Q: What does optB88-vdW//r²SCAN+rVV10 give for the reaction [C6H13S]* + RuO4 → [C6H13S]ORuO3* at a full inhibitor layer of hexanethiol (bound by HexSH → C6H13S* + ½ H2; 5.7 per nm²) on bare Ru(0001) (1.57 nm² cell) (remark: not checked against measurements; the top may be a constrained point on the way into the layer)?
A: The energy of the transition state with respect to the separated reactants is -0.19 eV.

Q: What does optB88-vdW//r²SCAN+rVV10 give for the reaction Ru(EtCp)2 → C14H17Ru* + H* (by C-H scission; Ru(EtCp)2 = bis(ethylcyclopentadienyl)ruthenium) at a full inhibitor layer of methanethiol (bound by MeSH → CH3S* + ½ H2; 6.1 per nm²) on clean (111) surface of copper (A = 1.48 nm² per cell) (remark: not checked against measurements; an unconfirmed saddle)?
A: The energy of the transition state with respect to the separated reactants is 1.22 eV, the activation barrier relative to the adsorbed state is 2.19 eV and the shift of the transition-state energy by the inhibitor, inhibited less uninhibited surface, each at its best site is 1.05 eV.

Task: estimate the rev-vdW-DF2//r²SCAN+rVV10 result for the reaction [C5H7O2]* + Hf(NMe2)4 → NMe2* + [C5H7O2]Hf(NMe2)3* (Hf(NMe2)4 = tetrakis(dimethylamido)hafnium) at a full inhibitor layer of acetylacetone (enol) (bound by Hacac → C5H7O2* + ½ H2; 3.4 per nm²) on clean TiN(100) (A = 1.78 nm² per cell) (remark: not checked against measurements; from a constrained structure, not a true saddle).
Answer: energy of the transition state with respect to the separated reactants 3.27 eV

Q: What does r²SCAN+rVV10 give for the reaction O-H* + MoCl5 → O-MoCl4* + HCl at a full inhibitor layer of bis(dimethylamino)dimethylsilane (bound by SiMe2(NMe2)2 + H* → SiC4H12N* + C2H7N; 0.7 per nm²) on methylated amorphous SiO2 with 2.8 × 10¹⁴ Si-CH3/cm² and 1.4 × 10¹⁴ OH/cm² (SiOCH model) (A = 1.45 nm² per cell) (remark: not checked against measurements; its electronic state is in doubt; one patch of a glass that a learned potential made; the slab may have a lower form)?
A: The energy of the transition state with respect to the separated reactants is 1.52 eV and the shift of the transition-state energy by the inhibitor, inhibited less uninhibited surface, each at its best site is 1.67 eV.

Q: What does ωB97M-V//r²SCAN+rVV10 give for the reaction N-[C3H7Cl2Si]* + Ru(EtCp)2 → N-Ru(EtCp)* + [C3H7Cl2Si]EtCp (Ru(EtCp)2 = bis(ethylcyclopentadienyl)ruthenium) at a full inhibitor layer of trichloro(propyl)silane (bound by Si(nPr)Cl3 + H* → SiC3H7Cl2* + HCl; 2.6 per nm²) on amorphous Si3N4 with 4.3 NH2 and 4.3 NH per nm² (1.16 nm² cell) (remark: not checked against measurements; from a constrained structure, not a true saddle; its edge-sharing tetrahedra may be unusually reactive; one patch of a glass that a learned potential made; the slab has a lower form)?
A: The energy of the transition state with respect to the separated reactants is 5.40 eV and the activation barrier relative to the adsorbed state is 6.42 eV.

Q: What does rev-vdW-DF2//r²SCAN+rVV10 give for the reaction O-H* + MoCl5 → O-MoCl4* + HCl at a full inhibitor layer of butylsilane (bound by SiH3(nBu) + H* → SiC4H11* + H2; 2.7 per nm²), less one molecule per cell, on amorphous Al2O3 surface bearing 7.2 OH groups per nm² (A = 1.11 nm² per cell) (remark: not checked against measurements; one patch of a glass that a learned potential made; the slab has a lower form)?
A: The energy of the transition state with respect to the separated reactants is -0.11 eV, the activation barrier relative to the adsorbed state is 1.03 eV, the shift of the transition-state energy by the inhibitor, inhibited less uninhibited surface, each at its best site is 0.90 eV, the ΔE, separated reactants → adsorbed products is -0.54 eV and the reaction energy to the fully separated products, referenced to the separated reactants is -0.44 eV.

Task: estimate the r²SCAN+rVV10 result for the reaction SiH2(NEt2)2 → SiH(NEt2)2* + H* (SiH2(NEt2)2 = bis(diethylamino)silane) at a full inhibitor layer of aniline (bound by aniline → C6H6N* + ½ H2; 2.6 per nm²) on clean (110) surface of molybdenum (A = 1.54 nm² per cell) (remark: not checked against measurements).
Answer: energy of the transition state with respect to the separated reactants 0.99 eV and activation barrier relative to the adsorbed state 1.77 eV

Q: What does optB88-vdW//r²SCAN+rVV10 give for the reaction MoCl5 → MoCl4* + Cl* at a full inhibitor layer of aniline (bound by aniline → C6H6N* + ½ H2; 2.0 per nm²), less one molecule per cell, on clean (110) surface of tungsten (A = 1.48 nm² per cell) (remark: not checked against measurements)?
A: The energy of the transition state with respect to the separated reactants is -6.37 eV, the activation barrier relative to the adsorbed state is 0.17 eV, the shift of the transition-state energy by the inhibitor, inhibited less uninhibited surface, each at its best site is -0.38 eV and the ΔE, separated reactants → adsorbed products is -6.62 eV.

Task: estimate the rev-vdW-DF2//r²SCAN+rVV10 result for the reaction O-H* + Hf(NMe2)4 → O-Hf(NMe2)3* + HNMe2 (Hf(NMe2)4 = tetrakis(dimethylamido)hafnium) at a full inhibitor layer of butylamine (bound by BuNH2 + OH* → C4H10N* + H2O; 4.2 per nm²) on amorphous HfO2 with 6.7 OH per nm² (1.19 nm² cell) (remark: not checked against measurements; a surface atom is drawn up, over an unknown barrier; an unconfirmed saddle; one patch of a glass that a learned potential made).
Answer: energy of the transition state with respect to the separated reactants 1.89 eV, activation barrier relative to the adsorbed state 2.54 eV and shift of the transition-state energy by the inhibitor, inhibited less uninhibited surface, each at its best site 3.56 eV

Q: What does r²SCAN on r²SCAN+rVV10 geometries give for the reaction Al-N + NH3 → Al-NH2 + H-N of one molecule with one Al-N bond in a-AlN (one Al–N bond (1.86 Å, chosen for a low saddle-point energy), Al under attack 4-fold coordinated by N, leaving N 4-fold by Al at 86°, 107° and 162° to the bond) (remark: barely checked against measurements; a learned potential made the glass; other bonds change too; probably about 0.2 eV too low, to judge by coupled cluster on molecules; the search is unsure in glasses with a metal; the attacked bond doesn't fully break)?
A: The reaction barrier measured from the free molecule and the empty glass is 0.33 eV.

Task: estimate the PBE0-D3(BJ) on r²SCAN+rVV10 geometries result for the reaction Hf-O + H2O → Hf-OH + H-O of one molecule with one Hf-O bond in amorphous Hf2Si2O5N2 (at one 2.36 Å bond picked as typical, with the attacked Hf bonded to 6 O and 1 N, and the leaving O to 3 Hf at angles of 91° and 124° to the bond) (remark: barely checked against measurements; a learned potential made the glass; other bonds change too; probably about 0.2 eV too low, to judge by coupled cluster on molecules; the search is unsure in glasses with a metal).
Answer: reaction barrier measured from the free molecule and the empty glass 0.97 eV and E_act with respect to the molecule's most favorable state next to the bond 1.23 eV

Q: What does r²SCAN on r²SCAN+rVV10 geometries give for the reaction Si-O + HBr → Si-Br + H-O of one molecule with one Si-O bond in a-Si2N2O (attack at the Si of one SiO3N1 unit, 1.6 Å bond taken as typical, leaving O shared by 2 Si with a bridging angle of 145°) (remark: barely checked against measurements; a learned potential made the glass; other bonds change too; probably about 0.2 eV too low, to judge by coupled cluster on molecules; the attacked bond doesn't fully break)?
A: The reaction barrier measured from the free molecule and the empty glass is 4.31 eV and the E_act with respect to the molecule's most favorable state next to the bond is 1.01 eV.